DFT results

Formula; System; Theory; Remark; Result
reaction SiHCl₃* → SiCl₃* + H* on Si-terminated TaSi₂(10-12) precovered with 3.9 N(CH₃)₂ per nm²; 1.53 nm² cell; rev-vdW-DF2; "this method missed its lab check on clean surfaces' barriers; the barrier may be too low, as DFT didn't follow the whole path"; "transition-state energy relative to the adsorbed reactant 1.23 eV; energy of the activated complex relative to the reactant in the gas phase 0.88 eV"
the reaction SiH2Cl2* → SiHCl2* + H* on Si-terminated CoSi2(111) precovered with 1.8 PF3 per nm²; 1.12 nm² cell; r2SCAN+rVV10//rev-vdW-DF2; the same calculation in rev-vdW-DF2 missed its lab check on clean surfaces' barriers; "transition-state energy relative to the adsorbed reactant 0.50 eV; Ea,rev (from separately adsorbed products) 1.69 eV; energy of the activated complex relative to the reactant in the gas phase 0.07 eV"
Al–(Me-amd) bond cleavage in Al(Me-amd)(CH₃)₂* on Al-terminated Ni₂Al₃(10-11), giving Al(CH₃)₂* + Me-amd*; Me-amd: N,N'-dimethylacetamidinate; RPBE//rev-vdW-DF2; -; "transition-state energy relative to the adsorbed reactant 0.29 eV; energy of the activated complex relative to the reactant in the gas phase -0.22 eV"
the reaction Si2Cl6* → 2 SiCl3* on Si-terminated C54-TiSi2(111) precovered with 1.7 C6H6 per nm²; 1.82 nm² cell; rev-vdW-DF2; "this method missed its lab check on clean surfaces' barriers; only an estimate, as no saddle converged"; "transition-state energy relative to the adsorbed reactant 0.53 eV; energy of the activated complex relative to the reactant in the gas phase -0.19 eV"
the reaction Al(acac)(CH3)2* → Al(acac)(CH3)* + CH3* on Al/Cu-terminated θ-CuAl2(101); acac: acetylacetonate; RPBE//rev-vdW-DF2; the reactant is unbound in this method, so this means little; transition-state energy relative to the adsorbed reactant 0.68 eV
the reaction SiH4* → SiH3* + H* on Ni/Si-terminated NiSi(111) precovered with 8.6 CO per nm²; 1.16 nm² cell; r2SCAN+rVV10//rev-vdW-DF2; "the same calculation in rev-vdW-DF2 missed its lab check on clean surfaces' barriers; the surface itself rearranges; the layer rearranges into a higher form than its reference, and a lower one may exist; the barrier may be too low, as DFT didn't follow the whole path"; "transition-state energy relative to the adsorbed reactant 1.10 eV; Ea,rev (from separately adsorbed products) 1.55 eV; energy of the activated complex relative to the reactant in the gas phase 0.82 eV"
reaction Al(N(CH3)2)I2* → AlI2* + N(CH3)2* on Al/Cu-terminated η2-CuAl(001) (axes b < c < a); -; r2SCAN+rVV10//rev-vdW-DF2; "the same calculation in rev-vdW-DF2 missed its lab check; the saddle has no imaginary mode on a rigid slab"; "transition-state energy relative to the adsorbed reactant 1.17 eV; energy of the activated complex relative to the reactant in the gas phase -1.81 eV"
reaction Zr(CH3O)(MeCp)(CH3)* → Zr(MeCp)(CH3)* + CH3O* on Si-terminated ZrSi2(021) (axes c < a < b); -; RPBE//rev-vdW-DF2; -; transition-state energy relative to the adsorbed reactant 0.49 eV
bond scission of adsorbed PtO(CH₂CHCH₂) that gives Pt(CH₂CHCH₂)* and O* on platinum (111); -; RPBE//rev-vdW-DF2; -; transition-state energy relative to the adsorbed reactant 0.02 eV
HCOOH(ads) → CHOH(ads) + O(ads) on acetylacetonate-covered Mo(110) (2.3 ligands/nm²); 1.75 nm² cell, acac: acetylacetonate; optB88-vdW//rev-vdW-DF2; "the same calculation in rev-vdW-DF2 missed its lab check on clean surfaces' barriers; the layer has a lower arrangement that the search missed"; "transition-state energy relative to the adsorbed reactant 0.06 eV; Ea,rev (from separately adsorbed products) 1.44 eV"
the reaction Mo(CO)6* → Mo(CO)5* + CO* on Si-terminated tetragonal MoSi2(112) precovered with 3.6 N(CH3)2 per nm²; 1.65 nm² cell; r2SCAN+rVV10//rev-vdW-DF2; the same calculation in rev-vdW-DF2 missed its lab check on clean surfaces' barriers; "transition-state energy relative to the adsorbed reactant 1.34 eV; energy of the activated complex relative to the reactant in the gas phase 0.86 eV"
reaction Ir(C2H4)2(Cp)* → Ir(C2H4)(Cp)* + C2H4* on Ir(211); -; optB88-vdW//rev-vdW-DF2; "the same calculation in rev-vdW-DF2 missed its lab check; an adsorbate's ring lies on the surface, and has nearly left its metal; it probably has a faster way to split; only an estimate, as no saddle converged; further bonds break past the saddle"; transition-state energy relative to the adsorbed reactant 0.33 eV
the reaction Ru(EtCp)2* → Ru(EtCp)* + (EtCp)* on Al-terminated RuAl(100) precovered with 1.2 (EtCp) per nm²; 1.61 nm² cell; optB88-vdW//rev-vdW-DF2; "the same calculation in rev-vdW-DF2 missed its lab check on clean surfaces' barriers; the barrier may be too high, as the path starts above the reactants' lowest state; the layer rearranges into a higher form than its reference, and a lower one may exist; the search may have missed a lower arrangement of the layer; the saddle is mainly another motion than the bond's breaking"; "transition-state energy relative to the adsorbed reactant 2.48 eV; energy of the activated complex relative to the reactant in the gas phase 1.33 eV"
*Si₃H₈ decomposition to *SiH₃SiH₂ + *SiH₃ over the Si-terminated (10-12) facet of NbSi₂ already covered by 5.2 I adatoms per nm²; 1.53 nm² cell; optB88-vdW//rev-vdW-DF2; "the same calculation in rev-vdW-DF2 missed its lab check on clean surfaces' barriers; an adsorbed state may be short-lived; DFT didn't follow the whole path"; transition-state energy relative to the adsorbed reactant 1.06 eV
the reaction N2O* → N2* + O* on Rh(111) precovered with 1.9 (Cp) per nm²; 1.57 nm² cell; rev-vdW-DF2; this method missed its lab check on clean surfaces' barriers; "transition-state energy relative to the adsorbed reactant 0.07 eV; Ea,rev (from separately adsorbed products) 2.44 eV; energy of the activated complex relative to the reactant in the gas phase -0.69 eV"
WF₆* dissociation to WF₅* + F* over Si-precovered, Si-terminated tetragonal WSi₂(112) (14.5 adatoms/nm²); 1.24 nm² cell; RPBE//rev-vdW-DF2; "an adsorbed state may be short-lived; the search may have missed a lower arrangement of the layer; the saddle is mainly another motion than the bond's breaking"; transition-state energy relative to the adsorbed reactant 0.28 eV
Al(dmap)(CH₃)₂* → Al(CH₃)₂* + dmap* on NiAl(100) terminated by Al; dmap: 1-dimethylamino-2-propoxide; rev-vdW-DF2; this method missed its lab check; "transition-state energy relative to the adsorbed reactant 0.42 eV; energy of the activated complex relative to the reactant in the gas phase -1.82 eV"
the reaction Al(CH3)2Cl2* → Al(CH3)Cl2* + CH3* on Al-terminated D023-ZrAl3(110); -; optB88-vdW//rev-vdW-DF2; "the same calculation in rev-vdW-DF2 missed its lab check; the saddle is mainly another motion than the bond's breaking; further bonds break past the saddle"; transition-state energy relative to the adsorbed reactant 0.49 eV
reaction Ru(CH2CHCHCH2)(PhEt)* → Ru(cyclo[C(CHCH3)CHCHCHCHCH])(CH2CHCHCH2)* + H* on Ru(0001); PhEt: ethylbenzene; RPBE//rev-vdW-DF2; "a bond is so stretched that an adsorbate may be little more than its pieces; the barrier may be far too high, as the path may not begin at the reactant's lowest pose"; transition-state energy relative to the adsorbed reactant 0.89 eV
the reaction Si2H6* → 2 SiH3* on Si-terminated PtSi(011) (axes b < a < c) precovered with 3.8 CH2CHCH2 per nm²; 1.58 nm² cell; RPBE//rev-vdW-DF2; "the barrier may be too high, as the path starts above the reactants' lowest state; the reactant is unbound in this method, so this means little"; transition-state energy relative to the adsorbed reactant 1.70 eV
reaction HfCpCl2* → HfCpCl* + Cl* on Si-terminated HfSi(210) (axes b < c < a); -; rev-vdW-DF2; this method missed its lab check; transition-state energy relative to the adsorbed reactant 0.61 eV
the reaction TiI* → Ti* + I* on Al-terminated γ-TiAl(110) precovered with 17.5 Al per nm²; 1.37 nm² cell; r2SCAN+rVV10//rev-vdW-DF2; "the same calculation in rev-vdW-DF2 missed its lab check on clean surfaces' barriers; the slab's lower magnetic state isn't used"; "transition-state energy relative to the adsorbed reactant 1.10 eV; Ea,rev (from separately adsorbed products) 0.44 eV; coverage-induced shift of the transition-state energy from its clean-surface value, both relative to the gas phase 0.14 eV"
the reaction Me-amd* → CH3NC(CH3)NCH2* + H* on Cu(111); Me-amd: N,N'-dimethylacetamidinate; optB88-vdW//rev-vdW-DF2; the same calculation in rev-vdW-DF2 missed its lab check; transition-state energy relative to the adsorbed reactant 1.29 eV
reaction Ni(CH2CHCH2)2* → Ni(CH2CHCH2)* + CH2CHCH2* on Ni-terminated δ-Ni2Si(100) (axes b < a < c) precovered with 5.7 Cl per nm²; 1.05 nm² cell; r2SCAN+rVV10//rev-vdW-DF2; "the same calculation in rev-vdW-DF2 missed its lab check on clean surfaces' barriers; the saddle has no imaginary mode on a rigid slab; close to its periodic image, so may depend on the cell's size"; "transition-state energy relative to the adsorbed reactant 0.50 eV; energy of the activated complex relative to the reactant in the gas phase -1.52 eV"